Computed values

| Crystal | Symmetry | Theory | Result | observed |
|---|---|---|---|---|
| SnCl2F2 | I4/mmm, no. 139 | hybrid DFT (HSE06) | calculated min. direct gap 3.75 eV | - |
| wurtzite ZnO | - | hybrid DFT (HSE06) | calculated min. direct gap 2.56 eV | band gap = 3.37 eV (300 K) |
| TlBiF4 | P21/m | hybrid DFT (HSE06) | calculated min. direct gap 4.93 eV | - |
| CsCeIO6 | P312, no. 149 | hybrid DFT (HSE06) | calculated min. direct gap 3.70 eV | - |
| SrThO3 | Pnma, no. 62 | hybrid DFT (HSE06) | calculated min. direct gap 5.49 eV | - |
| Ti2O3(CNO)2 | Cm, no. 8 | hybrid DFT (HSE06) | calculated min. direct gap 3.44 eV | - |
| Li2CdSnTe4 | I-42m | hybrid DFT (HSE06) | calculated min. direct gap 1.62 eV; D_calc 4.73 g/cm3; decomposition energy (negative if stable) -14 meV atom⁻¹ | - |
| ordered Ga0.5Al0.5F3 | Imma, no. 74 | DFT (r2SCAN) | calculated min. direct gap 7.64 eV | - |
| CsVBr3 | P63/mmc | r²SCAN+U+rVV10 | calculated min. direct gap 3.13 eV | - |
| CaPbBr4 | P21/c, no. 14 | hybrid DFT (HSE06) | calculated min. direct gap 4.00 eV | - |
| matlockite-type BiOI | - | HSE06+D3 | calculated min. direct gap 2.59 eV; D_calc 8.40 g/cm3; decomposition energy (negative if stable) -55 meV atom⁻¹ | smallest direct gap = 1.94 eV (298 K, optical absorption), density = 7.922 g/cm³ (tetragonal, 298 K) |
| Rb2LiGaF6 | P4/mmm, no. 123 | hybrid DFT (HSE06) | calculated min. direct gap 7.47 eV | - |
| AlTeBr | P63mc, no. 186 | hybrid DFT (HSE06) | calculated min. direct gap 3.70 eV | - |
| TlVO2F2 | Pmc21 | hybrid DFT (HSE06) | calculated min. direct gap 3.48 eV; calculated band-gap energy (incl. SOC) 3.39 eV | - |
| pyrite-type OsS2 | Pa-3 | hybrid DFT (HSE06) | calculated min. direct gap 1.15 eV | - |
| PbTe | P63/mmc | hybrid DFT (HSE06) | calculated min. direct gap 0.94 eV | PbTe (rocksalt, Fm-3m): smallest direct gap = 0.32 eV (300 K, direct) |